Calculated properties

| Compound | System | Functional | Remark | Result |
|---|---|---|---|---|
| amorphous WO3 with 4.1 × 10¹⁴ OH/cm² (model of W native oxide) | reaction Ru(EtCp)(dmpd) → C14H19Ru* + H* (by C-H scission; Ru(EtCp)(dmpd) = (2,4-dimethylpentadienyl)(ethylcyclopentadienyl)ruthenium), slab cell with a surface area of 1.46 nm² | HSE06-D3(BJ)//r²SCAN+rVV10 | not checked against measurements; its electronic state is in doubt; one patch of a glass that a learned potential made | reaction energy with the products still adsorbed and the surface annealed, referenced to the separated reactants -0.21 eV |
| α-cristobalite SiO2(101) with 4.9 Cl per nm² | reaction Mo(PhEt)2 → Mo(PhEt)* + PhEt (Mo(PhEt)2 = bis(ethylbenzene)molybdenum), 1.63 nm² cell | rev-vdW-DF2//r²SCAN+rVV10 | not checked against measurements | reaction energy to the fully separated products, referenced to the separated reactants 2.23 eV |